First-principles data

Calculations on BaAl2SnO6 (R3) (on the lattice of PbAl2SnO6) with DFT-PBE yield a mean NN distance of 1.990 angstrom and an average of the 6 shortest interatomic distances from the Ba site of 2.631 angstrom. With DFT-PBEsol, we obtain for CoAl (P213) (+1% uniaxial strain along [001], other dimensions held) a mean NN distance of 2.367 angstrom, a minimum distance from Al to its nearest neighbors of 2.367 angstrom and a longest Al–X distance (X = first-shell neighbor) of 2.834 angstrom. Calculations on a two-dimensional structure of Hf₃S₂Se₂Te₂ (isotropic in-plane strain of -0.5%) with DFT-PBEsol yield a mean NN distance of 2.608 angstrom, a vertical height h between the lowest and highest atoms of 3.880 angstrom, a minimum distance from Te to its nearest neighbors of 2.862 angstrom and a longest Te–X distance (X = first-shell neighbor) of 2.884 angstrom. Calculations on ordered Ge₀.₈Si₀.₂ (Imma) (-3% biaxial (010) strain at constant perpendicular cell length) with DFT-PBEsol yield a mean NN distance of 2.371 angstrom, a minimum distance from Ge to its nearest neighbors of 2.351 angstrom and a longest Ge–X distance (X = first-shell neighbor) of 2.412 angstrom. With DFT-PBEsol, we obtain for CuAl (P4/mmm) (at the lattice parameters of TiAl) a mean NN distance of 2.796 angstrom and an average of the 12 shortest interatomic distances from the Cu site of 2.814 angstrom. With DFT-PBE, we obtain for Al₆S₇ (P2₁/m) (at the lattice parameters of Al₆Se₇) a mean NN distance of 2.377 angstrom and a mean first-shell distance at the S site of 2.519 angstrom. Calculations on Sr3HfZrO7 (I4mm) (on the lattice of Sr3HfTiO7) with DFT-PBEsol yield a mean NN distance of 2.135 angstrom and an average of the 6 shortest interatomic distances from the Zr site of 2.023 angstrom. Calculations on ordered GaSe₀.₂₅S₀.₇₅ (P3m1) (+1.5% biaxial (0001) strain at constant perpendicular cell length) with PBE+D3(BJ) yield a mean NN distance of 2.391 angstrom, a minimum distance from S to its nearest neighbors of 2.370 angstrom and a longest S–X distance (X = first-shell neighbor) of 2.372 angstrom. Calculations on WZrTi₂Si₈ (Amm2) (at the lattice parameters of HfZrTi₂Si₈) with DFT (r2SCAN) yield a mean NN distance of 2.539 angstrom and an average of the 10 shortest interatomic distances from the W site of 2.758 angstrom. With DFT (r2SCAN), we obtain for SnGeSiS₆ (Cc) (-3% biaxial (001) strain at constant perpendicular cell length) a mean NN distance of 2.185 angstrom, a minimum distance from Sn to its nearest neighbors of 2.392 angstrom and a longest Sn–X distance (X = first-shell neighbor) of 2.434 angstrom. With DFT-PBE, we obtain for ZrHfGe₂S₈ (Immm) (at the lattice parameters of ZrTiGe₂S₈) a mean NN distance of 2.423 angstrom and an average of the 6 shortest interatomic distances from the Hf site of 2.508 angstrom. Calculations on In₂Hf₂O₇ (C2/m) (at the lattice parameters of In₂Ge₂O₇) with DFT-PBEsol yield a mean NN distance of 1.941 angstrom and an average of the 4 shortest interatomic distances from the Hf site of 1.922 angstrom. With DFT-PBE, we obtain for Cu₂O (Pn3̄m) (strained +6.75% in shear between [001] and [110]) a mean NN distance of 1.866 angstrom, a minimum distance from Cu to its nearest neighbors of 1.862 angstrom and a longest Cu–X distance (X = first-shell neighbor) of 1.873 angstrom. Calculations on Li₂Br₃ (R3̄c) (at the lattice parameters of Li₂I₃) with DFT-PBEsol yield a mean NN distance of 2.786 angstrom and an average of the 4 shortest interatomic distances from the Br site of 2.893 angstrom. Calculations on AuAgAl (R3m) (on the lattice of AuAgIn) with DFT (r2SCAN) yield a mean NN distance of 2.745 angstrom and an average of the 12 shortest interatomic distances from the Al site of 2.967 angstrom. With DFT-PBEsol, we obtain for LiAgP2S6 (C2) (-1.5% biaxial strain in the (010) plane, other dimensions held) a mean NN distance of 2.142 angstrom, a minimum distance from Ag to its nearest neighbors of 2.579 angstrom and a longest Ag–X distance (X = first-shell neighbor) of 2.581 angstrom.